When Cu3Mo13 [Amm2, No. 38] is calculated with rev-vdW-DF2, the electronic density of states near the Fermi level (within about 0.4 eV) is 0.827 states/eV per atom.
We ran MS1 on LaIrSbO6 [P312, No. 149] and found that its electronic density of states near the Fermi level (within about 0.4 eV) is 0.434 states/eV per atom, its spin polarization near the Fermi level is -58.82 % and its largest local spin magnetic moment μ_spin is 0.657 Bohr magnetons.
When Zr12AlGaO2 [R-3, No. 148] (biaxial ε∥ = +1%, (0001) plane) is calculated with OFR2, the electronic density of states near the Fermi level (within about 0.4 eV) is 0.880 states/eV per atom.
We ran PBEsol+SOC on Fe2S3 [P-31c, No. 163] and found that its electronic density of states near the Fermi level (within about 0.4 eV) is 0.933 states/eV per atom, its largest local spin magnetic moment μ_spin is 0.834 Bohr magnetons, its maximum absolute site-resolved orbital moment m_orb is 0.074 Bohr magnetons and its relative energy E_rel (reference: C2/m structure) is -136.3 meV per atom.
When BaCaCu4O6 [Pmm2, No. 25] is calculated with GAM, the electronic density of states near the Fermi level (within about 0.4 eV) is 0.315 states/eV per atom.
We ran OFR2 on Sc8ZrP6 [R-3] (at 1.5 GPa) and found that its electronic density of states near the Fermi level (within about 0.4 eV) is 0.463 states/eV per atom.
When AgSnBi [F-43m, No. 216] is calculated with BLYP (remark: doubtful: the k-mesh, or the interpolation on it, may be too coarse), the electronic density of states near the Fermi level (within about 0.4 eV) is 0.554 states/eV per atom.
When Mn3FeRu12 [Im-3m, No. 229] is calculated with N12, the electronic density of states near the Fermi level (within about 0.4 eV) is 1.133 states/eV per atom, the spin polarization near the Fermi level is 0.67 % and the largest local spin magnetic moment μ_spin is 1.793 Bohr magnetons.
When CoNi7B4 [Cmm2] is calculated with DFT-HSE06, the electronic density of states near the Fermi level (within about 0.4 eV) is 0.243 states/eV per atom, the spin polarization near the Fermi level is -7.54 % and the largest local spin magnetic moment μ_spin is 2.054 Bohr magnetons.
We ran DFT-r2SCAN on Mg3MoN3 [Cmcm, No. 63] (biaxial ε∥ = -0.8%, (001) plane) and found that its electronic density of states near the Fermi level (within about 0.4 eV) is 0.081 states/eV per atom, its E_strain is 1.580 meV per atom and its ⟨σ∥⟩ (tension positive) is -2.619 GPa.
When Hf2ZrNi4Si4 [Immm, No. 71] is calculated with optB86b-vdW, the electronic density of states near the Fermi level (within about 0.4 eV) is 0.379 states/eV per atom.
We ran GAM on Fe3GaC2 [P63/mmc, No. 194] and found that its electronic density of states near the Fermi level (within about 0.4 eV) is 0.677 states/eV per atom, its spin polarization near the Fermi level is -44.73 % and its largest local spin magnetic moment μ_spin is 2.105 Bohr magnetons.
When Ba6Bi3Se2 [I4/mmm] is calculated with DFT-r2SCAN, the electronic density of states near the Fermi level (within about 0.4 eV) is 0.331 states/eV per atom.
When MnPd5As [P4/mmm, No. 123] (moments aligned ↑↑↓) is calculated with DFT-r2SCAN, the electronic density of states near the Fermi level (within about 0.4 eV) is 0.358 states/eV per atom, the spin polarization near the Fermi level is 7.33 % and the largest local spin magnetic moment μ_spin is 4.279 Bohr magnetons.
When MnAl6 [Cmcm, No. 63] (-1.5% strain applied along the [001] axis) is calculated with DFT (LDA), the electronic density of states near the Fermi level (within about 0.4 eV) is 0.338 states/eV per atom.
When CoAl6Ge2 [P-62m, No. 189] (P-62m ordering, 50% unlike pairs) is calculated with TASK, the electronic density of states near the Fermi level (within about 0.4 eV) is 0.190 states/eV per atom.
When HfTi2Zn2Al2 [Cm] (Cm order with 70% unlike pairs) is calculated with HSE12s, the electronic density of states near the Fermi level (within about 0.4 eV) is 0.545 states/eV per atom.
When Nb2V2Pt [Cm] is calculated with revTPSS, the electronic density of states near the Fermi level (within about 0.4 eV) is 1.153 states/eV per atom.
We ran DFT-PBEsol on Nb15Co [Cmmm] (+1.6% uniaxial strain along [010], other dimensions held) and found that its electronic density of states near the Fermi level (within about 0.4 eV) is 1.178 states/eV per atom, its E_strain is 3.250 meV per atom and its axial stress under uniaxial loading (tensile positive) is 3.654 GPa.
We ran DFT-PBEsol on MgNiGaO4 [Imma] and found that its electronic density of states near the Fermi level (within about 0.4 eV) is 0.243 states/eV per atom, its spin polarization near the Fermi level is 60.19 % and its largest local spin magnetic moment μ_spin is 0.726 Bohr magnetons.
We ran r2SCAN+D3(BJ) on Mo2TaVSe8 [Pmm2] and found that its electronic density of states near the Fermi level (within about 0.4 eV) is 0.444 states/eV per atom, its spin polarization near the Fermi level is -11.80 % and its largest local spin magnetic moment μ_spin is 0.911 Bohr magnetons.
When NbTa5Mo6 [Immm, No. 71] (under +1.8% shear between [001] and [010]) is calculated with DFT-r2SCAN, the electronic density of states near the Fermi level (within about 0.4 eV) is 0.724 states/eV per atom, the E_strain is 0.964 meV per atom and the τ is 1.037 GPa.
When NbCo [Pnma] is calculated with DFT-PBEsol, the electronic density of states near the Fermi level (within about 0.4 eV) is 1.063 states/eV per atom and the relative energy E_rel (reference: Pmma structure) is -7.15 meV per atom.
When LuSe5 [Cmcm] (on the lattice of ScSe5) is calculated with optB88-vdW, the electronic density of states near the Fermi level (within about 0.4 eV) is 0.376 states/eV per atom.